Simulation summary

trigonal Ti₂VN₃ [P-3m1] by DFT-r2SCAN => bulk modulus B 276 GPa